First-principles data

1. CdAg2SiSSe3 (Cm, no. 8): SevenNet-0 (machine-learned potential) (remark: without LO-TO splitting) maximum zone-center phonon frequency (no LO-TO splitting) 435 cm^-1
2. LaGe (Pnma, no. 62), lattice fixed to that of ZrGe: HISS calculated VBM–CBM gap 0.00 eV
3. ordered LaRuGe0.5Si0.5 (P4mm, no. 99): HSE (remark: without LO-TO splitting) maximum zone-center phonon frequency (no LO-TO splitting) 347 cm^-1
4. RuCs2ClBr5 (I4mm, no. 107): GGA-PBEsol (remark: without LO-TO splitting) maximum zone-center phonon frequency (no LO-TO splitting) 300 cm^-1
5. Cu2ThK2S4 (C2/m, no. 12), at p = 3 GPa: GGA-PBEsol (remark: without LO-TO splitting) maximum zone-center phonon frequency (no LO-TO splitting) 323 cm^-1
6. Co4RhNb (F-43m, no. 216): TM V/N 12.1 Å3/atom
7. Al4FeNi3 (P4/mmm, no. 123): HSE12s c33 351.8 GPa, c44 119.9 GPa, ν_VRH 0.247, longitudinal wave speed c_L in a polycrystal 7.267 km/s, shear sound speed (polycrystalline) 4.211 km/s, Debye temperature from elastic constants 615.7 K
8. AlIn2BAs4 (Amm2, no. 38), +1.5% (001) biaxial strain: GGA-PBEsol lowest optical phonon frequency at Γ (imaginary shown as negative) 44.05 cm^-1
9. AlPt2Sr2 (Immm, no. 71): LDA mean density of states in a window of roughly ±0.2 eV centred on E_F 0.441 states/eV per atom
10. AlYOSe2 (P4/nmm, no. 129): GGA-PBEsol direction-averaged hole mass m_h (harmonic mean) 0.414 m_e
11. TiK2Cl6 (P-3m1, no. 164): r²SCAN density ρ 2.389 g/cc, average nearest-neighbour interatomic distance 2.580 angstrom, a 6.856 angstrom, unit-cell parameter c 5.784 angstrom, ⟨d_NN⟩ (K site, 12-fold coordination) 3.482 angstrom; vs experiment: TiK2Cl6 (Fm-3m): density 2.4 g/cm³ (298 K)
12. ZrAg3NaS4 (P-43m, no. 215): MS2 V/N 25.0 Å3/atom
13. Ga3Ge (Fm-3m, no. 225): vdW-DF-cx V/N 19.3 Å3/atom
14. SnAlLa2 (Amm2, no. 38): MS0 V/N 30.6 Å3/atom
15. SnCu4Au (F-43m, no. 216): PET-MAD-S 1.6 (machine-learned potential) Hill-averaged shear modulus G_H 36.44 GPa, Young's modulus (Voigt–Reuss–Hill average) 98.87 GPa, c11 155.5 GPa, c12 94.56 GPa, c44 41.09 GPa, ν_VRH 0.356
16. VZr5C6 (P-3m1, no. 164): GGA-PBEsol resistivity ρ at 300 K 124.0 μΩ cm